First-principles data

HSE06 predicts that an Ir_i center in alpha-quartz silicon(IV) oxide (charge-state-specific ground-state geometry) (remark: the supercell may bias an open shell's anisotropy; not checked against measurements) has a lowest principal value of the elastic dipole tensor for q = +1, EF = E_VBM (positive = expansive) of 3.1 eV, an elastic dipole P_mid (intermediate eigenvalue, positive for outward expansion of the crystal), charge +1, EF = VBM of 3.6 eV and a largest elastic dipole eigenvalue at charge +1, Fermi energy at the valence-band maximum (positive if the lattice expands) of 5.9 eV.
HSE06 predicts that the Ti_Hf–N_i center in monoclinic hafnium(IV) oxide (charge-state-specific ground-state geometry) (remark: not checked against measurements) has a lowest principal value of the elastic dipole tensor for q = -1, EF = E_VBM (positive = expansive) of -5.1 eV, an elastic dipole P_mid (intermediate eigenvalue, positive for outward expansion of the crystal), charge -1, EF = VBM of 3.7 eV and a largest elastic dipole eigenvalue at charge -1, Fermi energy at the valence-band maximum (positive if the lattice expands) of 6.2 eV.
HSE06 predicts that an Ir_i center in β-trisilicon tetranitride [No. 176] (charge-state-specific ground-state geometry) (remark: the supercell may bias an open shell's anisotropy; not checked against measurements) has a lowest principal value of the elastic dipole tensor for q = +1, EF = E_VBM (positive = expansive) of 4.6 eV, an elastic dipole P_mid (intermediate eigenvalue, positive for outward expansion of the crystal), charge +1, EF = VBM of 4.6 eV and a largest elastic dipole eigenvalue at charge +1, Fermi energy at the valence-band maximum (positive if the lattice expands) of 6.3 eV.
r²SCAN predicts that a N_Ga center in gallium mononitride (GaN) (charge-state-specific ground-state geometry) (remark: not checked against measurements) has a lowest principal value of the elastic dipole tensor for q = +1, EF = E_VBM (positive = expansive) of -13.6 eV, an elastic dipole P_mid (intermediate eigenvalue, positive for outward expansion of the crystal), charge +1, EF = VBM of -13.6 eV and a largest elastic dipole eigenvalue at charge +1, Fermi energy at the valence-band maximum (positive if the lattice expands) of 1.3 eV.
r²SCAN predicts that the N_O–Si_Hf center in hafnium zirconate (HfZrO4) [No. 7] (ordered alloy, lowest-energy configuration for each charge state) (remark: not checked against measurements) has a lowest principal value of the elastic dipole tensor for q = +3, EF = E_VBM (positive = expansive) of -8.3 eV, an elastic dipole P_mid (intermediate eigenvalue, positive for outward expansion of the crystal), charge +3, EF = VBM of 0.0 eV and a largest elastic dipole eigenvalue at charge +3, Fermi energy at the valence-band maximum (positive if the lattice expands) of 2.4 eV.
DD-r²SCAN gives a Co_Al center in aluminium nitride (AlN) (charge-state-specific ground-state geometry) (remark: not checked against measurements) a lowest principal value of the elastic dipole tensor for q = +1, EF = E_VBM (positive = expansive) of -1.8 eV, an elastic dipole P_mid (intermediate eigenvalue, positive for outward expansion of the crystal), charge +1, EF = VBM of -1.8 eV and a largest elastic dipole eigenvalue at charge +1, Fermi energy at the valence-band maximum (positive if the lattice expands) of 7.3 eV.
r²SCAN gives the B_Si–Li_i center in elemental silicon (Si) (charge-state-specific ground-state geometry) a lowest eigenvalue of the elastic dipole tensor in charge state 0 (positive for lattice expansion) of -8.2 eV, an intermediate eigenvalue of the elastic dipole tensor in charge state 0 (positive for lattice expansion) of -6.1 eV and a largest principal value of the elastic dipole tensor in charge state 0 (positive for lattice expansion) of -6.1 eV.
DD-r²SCAN gives the O_i–O_i center in zincblende SiGe (ordered alloy, lowest-energy configuration for each charge state) (remark: not checked against measurements) a lowest eigenvalue of the elastic dipole tensor in charge state 0 (positive for lattice expansion) of 5.1 eV, an intermediate eigenvalue of the elastic dipole tensor in charge state 0 (positive for lattice expansion) of 11.0 eV and a largest principal value of the elastic dipole tensor in charge state 0 (positive for lattice expansion) of 17.3 eV.
DD-r²SCAN gives Mn on C's site in C [Fd-3m] (in its lowest form at each charge) a lowest eigenvalue of the elastic dipole tensor in charge state 0 (positive for lattice expansion) of 24.0 eV, an intermediate eigenvalue of the elastic dipole tensor in charge state 0 (positive for lattice expansion) of 24.0 eV and a largest principal value of the elastic dipole tensor in charge state 0 (positive for lattice expansion) of 29.3 eV.
r²SCAN gives a Ni_Si center in 4H-carborundum (charge-state-specific ground-state geometry) (remark: not checked against measurements) a lowest principal value of the elastic dipole tensor for q = -2, EF = E_VBM (positive = expansive) of 1.3 eV, an elastic dipole P_mid (intermediate eigenvalue, positive for outward expansion of the crystal), charge -2, EF = VBM of 1.3 eV and a largest elastic dipole eigenvalue at charge -2, Fermi energy at the valence-band maximum (positive if the lattice expands) of 14.7 eV.
DD-r²SCAN predicts that a Vac_As center in aluminium arsenide (AlAs) (charge-state-specific ground-state geometry) (remark: not checked against measurements) has a lowest principal value of the elastic dipole tensor for q = -1, EF = E_VBM (positive = expansive) of -16.4 eV, an elastic dipole P_mid (intermediate eigenvalue, positive for outward expansion of the crystal), charge -1, EF = VBM of -16.4 eV and a largest elastic dipole eigenvalue at charge -1, Fermi energy at the valence-band maximum (positive if the lattice expands) of -1.9 eV.
DD-r²SCAN predicts that a Be_Ga center in monoclinic gallium sesquioxide (charge-state-specific ground-state geometry) (remark: the supercell may bias an open shell's anisotropy; not checked against measurements) has a lowest eigenvalue of the elastic dipole tensor in charge state 0 (positive for lattice expansion) of -9.6 eV, an intermediate eigenvalue of the elastic dipole tensor in charge state 0 (positive for lattice expansion) of -8.0 eV and a largest principal value of the elastic dipole tensor in charge state 0 (positive for lattice expansion) of -4.2 eV.